First-principles data

Compound & Symmetry & Case & Theory & Average nearest-neighbor distance [Å] & Film thickness measured between the outermost atomic centers [Å] & Minimum nearest-neighbour distance [Å] \\
\hline
NiPdGe$_2$ (010) surface & P2$_1$/m & t$_{film}$ = 3.6 Å & GGA-PBE & 2.370 & 2.989 & 2.313 \\
SrLiSb (010) surface & Pnma & t$_{film}$ = 7.1 Å & LDA & 2.854 & 6.700 & 2.655 \\